Crystal & System & Theory & Remark & Binding energy per atom against isolated adatoms (positive if bound) [eV] & Energy to detach one atom as an isolated adatom [eV] & Energy per atom relative to the bulk metal [eV] & Binding energy per atom against free atoms (positive if bound) [eV] & Energy to split into adsorbed clusters of 4 and 2 atoms [eV] & Energy to split into adsorbed clusters of 3 and 3 atoms [eV] \\
\hline
Co6/Co(0001) & lowest-lying isomer found, unreacted with the support & RPBE & the same calculation in r2SCAN+rVV10 missed its lab check; a larger cell may hold a lower, longer shape & 0.43 & 0.72 & 0.56 & 3.79 & 1.22 & 1.18 \\